Computed values

| crystal | symmetry | system | theory | work function [eV] |
|---|---|---|---|---|
| CeMgGa | P-62m | (10-10) surface, ending in Ce over Ga | r2SCAN meta-GGA | 2.84 |
| La4NiSi3 | Pmm2 | (001) face, La termination above Si, Si, La and La | r2SCAN meta-GGA | 2.27 |
| ErAgPb | P-62m | (11-21) face, half a plane of AgPb termination above 2 Pb | r2SCAN meta-GGA | 4.20 |
| FeB-type ThSi | - | (001) face, ThSi termination above ThSi | r2SCAN meta-GGA | 3.11 |
| Ir6Sn5B2 | P-62m | (11-20) face, Sn termination above 2 Sn | r2SCAN meta-GGA | 4.54 |
| Y4Ag3Au | P4/mmm | (001) surface, ending in Ag over Y, Ag, Y and Au | r2SCAN meta-GGA | 3.98 |
| Ti2In2N | R-3m | (10-11) face, Ti termination above N | r2SCAN meta-GGA | 3.35 |
| SrAu3Al2 | Pnma | (001) face, Sr (out of SrAu) termination above Au (out of SrAu) and 2 Al | r2SCAN meta-GGA | 2.91 |
| PrCuAl3 | I4mm | (001) surface, ending in Cu over 2 Al | r2SCAN meta-GGA | 4.44 |
| NdOs2Si2 | I4/mmm | (101) face, Si termination above Os | r2SCAN meta-GGA | 4.81 |
| BaPd5 | P6/mmm | (10-10) face, BaPd termination above Pd | r2SCAN meta-GGA | 2.57 |
| AlTi3N4 | Pm-3m | (100) surface, ending in AlTiN2 over Ti2N2 | r2SCAN meta-GGA | 2.72 |
| V4GeC2As | P-6m2 | (0001) face, half a plane of As termination above V | r2SCAN meta-GGA | 5.50 |
| Sc2RhCuGa4 | Amm2 | (100) face, Ga termination above Ga and ScRh | r2SCAN meta-GGA | 4.39 |
| Cu2HgGeTe2Se2 | C2 | (110) surface, ending in Hg over Te | r²SCAN+rVV10 | 4.89 |
| W3B | Cmcm | (100) surface, ending in W3B over W3B | r2SCAN meta-GGA | 4.23 |
| HoCo2Ge2 | I4/mmm | (103) face, Co termination above Ge | r2SCAN meta-GGA | 4.39 |
| Ca2Zn3Ga4Ge | P-4m2 | (100) face, CaZn2Ga2 termination above CaZnGa2Ge | r2SCAN meta-GGA | 3.91 |
| SrMnNiP2 | I-4m2 | (001) face, half a plane of Sr termination above P | r2SCAN meta-GGA | 1.56 |
| HfTi3N | Pmn21 | (001) surface, ending in N over HfTi3 | r2SCAN meta-GGA | 4.45 |
| Ba2Al7Si | P-4m2 | (001) surface, ending in Al over AlSi | r2SCAN meta-GGA | 4.13 |
| LaAl | Cmcm | (110) face, Al termination above La | r2SCAN meta-GGA | 3.43 |
| Ca4RhAg | C2/c | (010) face, 2 Ca termination above Ag | r2SCAN meta-GGA | 2.82 |
| Ho5Mg24 | I-43m | (100) face, half a plane of Mg termination above 4 Mg | r2SCAN meta-GGA | 3.49 |